Computed values

At the rev-vdW-DF2 level, CdO36Sn23 [P1] shows a formation energy of -1.57 eV per atom.

At the r2SCAN meta-GGA level, Cu6O8Zn [Fm-3m] shows a volume of 12.2 Å³ per atom.

At the r2SCAN+rVV10 level, BaHgSe [P63/mmc] shows a volume of 30.9 Å³ per atom.

At the r2SCAN meta-GGA level, BaCu3 [R-3m] shows a density of 6.38 g/cm³, an energy above competing phases of -5 meV/atom, a cohesive energy of 3.46 eV/atom and a states at Fermi level of 0.41 per eV per atom.